Simulation summary

r2SCAN meta-GGA gives a neutral arsenic vacancy in monoclinic CsAsH2 in No. 8 (48-atom supercell) (remark: doubtful: the moment doesn't fit the electron count, so bands are partly filled on this k-mesh) a total magnetic moment per cell of 0.749 μB and a maximum local spin moment of 0.024 μB. HSE06 hybrid DFT predicts that the tetragonal intermetallic PtCu4(110) surface in No. 139 (5.8 Å slab) has a calculated bandgap of 0.0 eV. r²SCAN+D3(BJ) predicts that a neutral barium vacancy in tetragonal intermetallic Ba4SrCa3 in No. 123 (32-atom simulation cell, with respect to the elemental phases) has an E_form of 1.3 eV. r2SCAN meta-GGA predicts that In substituting for Zn in AuCu2Zn in Pmm2 (1 in 8) has a substitution energy of 0.4 eV. optB88-vdW predicts that the hexagonal intermetallic RhZn2Ga(0001) surface in No. 194 (4.0 Å slab) has a work function Φ of 4.4 eV. r²SCAN+D3(BJ) gives tetragonal yttrium silicide (YSi3) in No. 139 a density of states within about 0.4 eV of the Fermi energy of 0.343 states/eV per atom. TPSS predicts that Ni substituting for C in Si2CN4 in Aea2 (25% Ni) has a calculated maximum bandgap in the neighbourhood of the Fermi energy of 2.798 eV and a calculated ε(lowest unoccupied) − ε(highest occupied) of 1.244 eV. LDA+U predicts that orthorhombic barium copper oxide (BaCu3O4) in No. 65 has a maximum local spin moment of 0.002 μB. HISS predicts that the (110) surface of CsCaBr3 in Cmcm (12.4 Å film) has a calculated bandgap of 5.8 eV. SevenNet-0 (machine-learned potential) gives a hafnium atom occupying a titanium lattice site in hexagonal intermetallic TiWCo4 in No. 187 (1 of 6 replaced) a substitution energy of 0.0 eV. r2SCAN meta-GGA gives trigonal indium zinc vanadium fluoride (InZnVF6) in No. 149 (remark: without LO-TO splitting) a highest phonon wavenumber at q = 0 (without LO–TO splitting) of 502 cm^-1. DFT (PBEsol) predicts that the tetragonal Na2ZnSiSe4(100) surface in No. 82 (10.0 Å slab) has an ionisation energy of 5.7 eV. DFT (PBEsol) predicts that the (110) surface plane of tetragonal cadmium tin selenide (CdSn3Se4) in No. 123 (5.9 Å slab) has an ionisation energy of 4.1 eV. HSE06 hybrid DFT predicts that the (10-10) surface plane of rhombohedral vanadium tungsten germanide (V3W3Ge2) in No. 155 (3.9 Å slab) (remark: doubtful: it includes the strain energy of another functional's geometry) has an E_surf of 2.7 J m⁻². r2SCAN meta-GGA predicts that the trigonal TlCdAsBr6(11-20) surface in No. 149 (3.5 Å slab) has an E_surf of 0.1 J m⁻². HSE06 hybrid DFT gives a neutral mercury self-interstitial in monoclinic Hg3Zn5S4Te4 in No. 6 (32-atom supercell) a calculated ε(lowest unoccupied) − ε(highest occupied) of 0.000 eV. HSE06 hybrid DFT gives a neutral Cu interstitial in Sr2ScO3Cl in P4/nmm (28-atom cell) (remark: doubtful: a hybrid seldom loses a moment, so this one has probably kept a false state from its start) a calculated maximum bandgap in the neighbourhood of the Fermi energy of 3.981 eV, a calculated ε(lowest unoccupied) − ε(highest occupied) of 0.000 eV, a total magnetic moment per cell of 0.000 μB and a maximum local spin moment of 0.000 μB. GAM gives the monoclinic intermetallic Mg2YGa4(001) surface in No. 15 (8.7 Å slab) (remark: doubtful: it includes the strain energy of another functional's geometry) an E_surf of 1.1 J m⁻². SevenNet-0 (machine-learned potential) predicts that a magnesium atom occupying a manganese lattice site in tetragonal intermetallic MnCoPd3Ni3 in No. 99 (1 of 4 replaced) has a substitution energy of -0.6 eV. DFT (PBEsol) predicts that triclinic MgGaAlSe2STe in No. 1 has an average volume per atom of 26 Å3/atom. r²SCAN+SOC predicts that a zinc atom occupying a tin lattice site (site 1 of 2) in orthorhombic intermetallic AuAg12Sn3 in No. 38 (1 of 6 replaced) (remark: doubtful: it includes the strain energy of another functional's geometry) has a substitution energy of -0.1 eV. HSE06 hybrid DFT predicts that tetragonal intermetallic Pt2Au in No. 139 has a density of states within about 0.2 eV of the Fermi energy of 0.869 states/eV per atom and an average Fermi velocity of 4.893 10⁵ m/s. DFT (PBEsol) predicts that the rhombohedral intermetallic Ir3Co4(11-20) surface in No. 166 (5.2 Å slab) has a density of states within about 0.2 eV of the Fermi energy of 1.394 states/eV per atom, an electron spin polarization in an energy window around E_F of -20.31 % and a maximum local spin moment of 1.896 μB. HSE12s predicts that the tetragonal intermetallic SrZn2InGa(100) surface in No. 107 (4.4 Å slab) (remark: doubtful: it includes the strain energy of another functional's geometry) has an E_surf of 0.8 J m⁻².